First-principles data

Calculations on Th2SiN2 (I4/mmm) with r²SCAN (remark: the magnetic order is undecided) yield a magnetic moment of 0.0 μ_B/atom. Calculations on zinc-blende MgTe with r2SCAN+rVV10 yield a magnetic moment of 0.0 μ_B/atom. Calculations on Ag₂CdGeTe₄ (No. 82) with r2SCAN+rVV10 yield a magnetic moment of 0.0 μ_B/atom. With r²SCAN, we obtain for Rb₂KAlO₃ (No. 67) a magnetic moment of 0.0 μ_B/atom.